crystal	symmetry	system	method	remark	result	expt.
tetragonal ordered Si0.25Ge0.75	P-4m2	-	PET-OMat-S (machine-learned potential)	-	maximum phonon frequency at Γ (simulation cell) 384.0 cm-1; alloy formation energy referenced to the Fd-3m phases of silicon and germanium 17.03 meV atom⁻¹	-
HfWO5	Pmm2	N substituting for O (site 6 of 6), 10% N	DFT-PBE	-	net spin magnetization integrated over the cell 1.06 Bohr magnetons; largest local spin magnetic moment μ_spin 0.310 Bohr magnetons	-
yttrium diboride	-	(11-20)-oriented film, about 12 Å thick	DFT-PBEsol	-	a 3.817 Å; lattice parameter b 5.668 Å; mean nearest-neighbor separation 2.059 Å; thickness d from the bottommost to the topmost atom 10.06 Å	-
β-silicon nitride	P63/m	-	DFT-PBE	-	calculated energy band gap 4.25 eV	Si3N4 (amorphous): band gap 5.0 eV (stoichiometric)
tetragonal LaRu2Si2(1 0 1) surface	I4/mmm	3.9 Å film	DFT-PBE	-	mean nearest-neighbor separation 2.474 Å; height difference between the highest and lowest nuclei in the film 2.942 Å; closest atom–atom distance 2.314 Å	-
PdNiSi2	P21/m	(010) surface, 3.4 Å film	DFT-PBEsol	-	E_vac − EF 4.62 eV	-
rhombohedral AgAl(11-20) surface	R-3m	5.8 Å film	DFT-PBEsol	-	surface energy per unit area 1.02 J/m^2	-
tetragonal sodium iron arsenide	P4/nmm	neutral interstitial hydrogen, 24-atom cell	DFT (LDA)	-	density of states N(E) averaged over approximately EF ± 0.4 eV 0.496 states/eV per atom	-
monoclinic HfTaSe4	C2/m	isolated sheet, 2 layers	r²SCAN+SOC	-	E_vac − EF 4.90 eV	-
iron(II) iodide	-	gallium-on-iron substitution in a sheet, under +0.5% of biaxial strain in its plane, 25% Ga	DFT-r2SCAN	not the ground state; doubtful: the average over energy may be far from the value at the Fermi level itself, and can even change the other way	density of states N(E) averaged over approximately EF ± 0.4 eV 0.321 states/eV per atom	-
hexagonal close-packed palladium(0001) surface	-	13.7 Å film	DFT-r2SCAN	-	density of states N(E) averaged over approximately EF ± 0.2 eV 2.089 states/eV per atom	-
AlInGa6N8	Cm	-	DFT-PBEsol	-	average volume per atom 11.7 A^3/atom	-